Computed values

We ran PBEsol on InGaAlN3 (P63mc) (remark: doubtful) and found that its ε(0) is 11.

When MgCd3Hg2S6 (P3m1) (-0.8% strain applied along the [11-20] axis) is calculated with SevenNet-l3i5+D3(BJ) (machine-learned potential), the mean atomic volume is 25 A^3/atom.

We ran PET-MAD-S 1.6 (machine-learned potential) on ordered Ga0.5Al0.5As0.25Sb0.75 (P3m1) (-2% biaxial strain parallel to (11-20)) and found that its total energy per atom referenced to zero strain is 7.841 meV atom⁻¹ and its mean in-plane normal stress in the tension-positive convention is -2.317 GPa.

We ran PBEsol on HfTa3Nb2Au2 (I4mm) and found that its heat of formation is -0.1 eV atom⁻¹.

When KTl2AlF6 (Fm-3m) is calculated with PBEsol, the heat of formation is -2.7 eV atom⁻¹.

When BeCd4Se3Te2 (Imm2) is calculated with MACE-MPA-0 (machine-learned potential), the lowest zone-centre optic mode frequency (negative when imaginary) is 27.12 1/cm.

We ran WC on TaCo2Ga (Fm-3m) (-3.6% (001) biaxial strain, out-of-plane dimension fixed) and found that its density of states N(E) averaged over approximately EF ± 0.2 eV is 0.574 states/eV per atom, its Fermi velocity averaged over the Fermi surface is 2.619 10⁵ m/s, its DOS spin polarization near EF is 1.22 % and its largest local spin magnetic moment μ_spin is 0.865 Bohr magnetons.

We ran rev-vdW-DF2 on Sc2RuPd (P4/mmm) (remark: without LO-TO splitting) and found that its highest phonon wavenumber at q = 0 (without LO–TO splitting) is 322 1/cm.

We ran HISS+SOC on Y6WO12 (R-3) (-3% biaxial strain parallel to (11-20)) and found that its calculated minimum vertical band gap is 5.091 eV.

When ordered Mg0.5Zn0.25Cd0.25Se (I-4) is calculated with vdW-DF-C09, the lowest zone-centre optic mode frequency (negative when imaginary) is 51.09 1/cm.

We ran MS2 on Na2SrSbF (P4/mmm) (in the Na2SrBiF lattice) and found that its calculated minimum vertical band gap is 1.406 eV.

We ran PBEsol on KLiMgSe2 (I-4m2) and found that its mean atomic volume is 25 A^3/atom.

When MnNiPtAl (F-43m) is calculated with r²SCAN, the mass per unit volume is 10.36 g/cm^3, the mean nearest-neighbor separation is 2.595 Å, the lattice parameter a is 5.993 Å and the average distance from the Ni site to its 8 nearest neighbors is 2.595 Å.

We ran r²SCAN on ordered Mg0.5Zn0.5S0.75Te0.25 (Amm2) and found that its lattice parameter a is 4.017 Å, its unit-cell parameter b is 8.122 Å, its unit-cell edge length c is 11.47 Å, its mass per unit volume is 3.577 g/cm^3, its mean nearest-neighbor separation is 2.426 Å and its shortest center-to-vertex distance in the Zn coordination polyhedron is 2.373 Å.

When BaRh (P63/mmc) is calculated with HSE03, the mean atomic volume is 30 A^3/atom.

We ran PBEsol on Ba2PdCu (R3m) and found that its elastic stiffness c13 is 6.96 GPa, its elastic stiffness c33 is 22.65 GPa, its elastic stiffness c44 is 3.15 GPa, its free-carrier plasma energy averaged over all directions is 3.351 eV, its intraband plasma energy for polarisation parallel to the basal plane is 3.463 eV and its c-axis unscreened plasma energy is 3.116 eV.

We ran PBEsol on Zr3Ti2Zn (P4/mmm) and found that its K0 is 104 GPa.

When ordered Cd0.25Zn0.25Hg0.5S0.25Te0.75 (Amm2) (-0.8% biaxial strain parallel to (001)) is calculated with Stillinger-Weber (force field), the total energy per atom referenced to zero strain is 0.741 meV atom⁻¹ and the mean in-plane normal stress in the tension-positive convention is -0.490 GPa.

When C4F12P2 (P-1) is calculated with PET-MAD-S 1.6+D3(BJ) (machine-learned potential) (remark: without LO-TO splitting), the highest phonon wavenumber at q = 0 (without LO–TO splitting) is 1166 1/cm.

We ran rVV10 on ZrPtS3Te (P3m1) (remark: without LO-TO splitting) and found that its highest phonon wavenumber at q = 0 (without LO–TO splitting) is 314 1/cm.

When BeCd3TeS3 (R3m) is calculated with PET-MAD-S 1.6 (machine-learned potential), the K0 is 59 GPa.

We ran PBEsol on SrNb2O6 (C2/m) and found that its Hill shear modulus is 45.89 GPa, its isotropic Young's modulus in the Voigt–Reuss–Hill (VRH) scheme is 118.5 GPa, its Poisson's ratio (Voigt–Reuss–Hill average) is 0.291, its vL (polycrystal) is 5.767 km s⁻¹ and its polycrystalline transverse sound velocity is 3.128 km s⁻¹.

We ran r²SCAN on Hf2ZrIr6Pt3 (C2/m) (+1.5% biaxial strain parallel to (001)) and found that its longest Zr bond length in the first coordination shell is 2.862 Å and its strain component in the direction normal to (001) is -0.788 %.

We ran PET-MAD-S 1.6 (machine-learned potential) on RhIn2 (Fm-3m) (remark: without LO-TO splitting) and found that its highest phonon wavenumber at q = 0 (without LO–TO splitting) is 160 1/cm.